Calculated properties

We ran r2SCAN meta-GGA on an O atom (bonded to 3 In and 1 Zn; 3.06 Å from the defect) at interstitial H (charge -1; as H on metal; nearest metals In at 1.8 Å, In at 2.1 Å, In at 2.8 Å, In at 3.1 Å and In at 3.2 Å) in amorphous In-Zn-O with In:Zn = 5:1 (remark: not checked against measurements; a learned potential made the glass; usually not the lowest form at this charge; without the cell's charged background, about 0.2 eV higher per unit of positive charge; with the core hole its sign may differ) and found that its initial-state O 1s binding energy relative to the average for oxygen in the defect-free film is 0.03 eV and its initial-state O 1s core-level binding energy shift relative to the same atom in the defect-free structure is 0.00 eV. We ran ωB97M-V//r²SCAN+rVV10 on the reaction Zr* + 4 F* + 2 Si(CH3)3(OCH3)(g) → Zr vacancy + ZrF2(OCH3)2(g) + 2 SiF(CH3)3(g) at a top Zr atom (originally bonded to 6 F) on amorphous ZrF4 (1.39 nm² cell) (remark: r2SCAN+rVV10 missed its lab check on which materials etch; one site of one small amorphous model) and found that its overall energy of reaction per atom etched is 2.73 eV.